DFT results

Zr$_4$N$_5$ (space group I4) by r2SCAN => ρ$_{calc}$ 6.11 g/cm^3, energy relative to the most stable decomposition products 80 meV/atom, cohesive energy E$_c$ 6.95 eV atom⁻¹, Fermi-level density of states 0.21 per eV per atom
Rb2Fe2SnSi5O16 (space group P1) by r2SCAN+U => V/N 16 Å^3/atom
TiMgO$_3$ (space group Ibca) by r2SCAN => calculated VBM–CBM gap 3.0 eV [lab value: TiMgO3 (geikielite, R-3): band gap = 3.7 eV]
PbMo$_2$O$_{11}$Se$_2$ (space group P$\bar{1}$) by r2SCAN+rVV10 => shear elastic modulus 24 GPa, Young's modulus E 61 GPa
K2Na2GaVN4 (space group P21/c) by r2SCAN => K$_0$ 60 GPa
CoReN2 (space group Pmm2) by r2SCAN => V/N 11 Å^3/atom
V$_3$Se$_3$S (space group P2$_1$/m) by r2SCAN => largest atom-resolved magnetic moment 1.87 μ_B, magnetization 0.00 T, magnitude of the spin polarisation of the Fermi-level density of states 0.00 %, min(E$_{non}$-FM) − E$_{FM}$ -52 meV per magnetic atom
In$_2$BaSe$_4$ (space group Pnma) by r2SCAN+rVV10 => net magnetic moment μ 0.0 μ_B/atom
SnV16S24 (space group P-1) by PBEsol => V/N 16 Å^3/atom
Al$_8$Sc$_3$Lu (space group R3m) by r2SCAN => ρ$_{calc}$ 3.99 g/cm^3, energy relative to the most stable decomposition products 1 meV/atom, cohesive energy E$_c$ 4.30 eV atom⁻¹, Fermi-level density of states 0.56 per eV per atom
AlScZnO$_4$ (space group P2/m) by HSE06 => electron Fermi-surface complexity factor calculated with the HSE06 hybrid functional 1, HSE06 conduction-band effective mass in the light-mass direction 0.39 mₑ, maximum eigenvalue of the electron effective mass tensor at the HSE06 level 0.52 mₑ, minimum vertical separation between the two lowest conduction bands near the CBM (HSE06) 0.72 eV, assured Fermi surface complexity factor for electrons from HSE06 1, assured electron density-of-states effective mass (HSE06) 0.43 mₑ
PdSbO$_4$ (space group I4$_1$md) by r2SCAN => largest atom-resolved magnetic moment 0.66 μ_B, magnetization 0.17 T, magnitude of the spin polarisation of the Fermi-level density of states 99 %, min(E$_{non}$-FM) − E$_{FM}$ 13 meV per magnetic atom
Ni5Pt4 (space group C2/m) by r2SCAN (remark: the magnetic order is undecided) => net magnetic moment μ 0.7 μ_B/atom
InNaSi$_2$O$_6$ pyroxene by HSE06 => calculated VBM–CBM gap 5.6 eV
NbBa$_3$K$_3$O$_7$ (space group R3) by HSE06 => calculated VBM–CBM gap 4.7 eV
Al$_2$Au$_2$Dy (space group P4/nmm) by r2SCAN (remark: 4f moments left out) => net magnetic moment μ 0.0 μ_B/atom
(001) Zr$_2$BeSiTe$_2$ surface (space group P$\bar{4}$m2) by r2SCAN => electron work function 4.7 eV
Cu$_2$Li$_2$SiTe$_3$Se (space group Pnma) by r2SCAN => shear elastic modulus 21 GPa, Young's modulus E 54 GPa
Zn$_3$MgTeS$_3$ (space group Cm) by r2SCAN+rVV10 => shear elastic modulus 27 GPa, Young's modulus E 72 GPa
TiMgN$_2$ (space group R$\bar{3}$m) by r2SCAN+rVV10 => shear elastic modulus 174 GPa, Young's modulus E 413 GPa
CsSi (space group C2/c) by r2SCAN+rVV10 => shear elastic modulus 6 GPa, Young's modulus E 16 GPa
In$_{10}$Sc$_{19}$Rb$_4$ (space group P$\bar{3}$m1) by r2SCAN+rVV10 (remark: the magnetic order is undecided) => largest atom-resolved magnetic moment 0.44 μ_B, magnetization 0.09 T, magnitude of the spin polarisation of the Fermi-level density of states 77 %, min(E$_{non}$-FM) − E$_{FM}$ 0.0 meV per magnetic atom
α-V$_2$Mg$_2$O$_7$ by r2SCAN => K$_0$ 102 GPa
(001) Sn$_2$PbZr$_2$Y$_3$ surface (space group Cmcm) by r2SCAN (remark: on (001), next to Zr) => r2SCAN activation energy for CH$_4$ dissociation from the gas phase 0.40 eV, r2SCAN activation energy for dissociation of adsorbed CH$_4$ 0.62 eV, r2SCAN transition-state energy for CH$_4$ dissociation 0.40 eV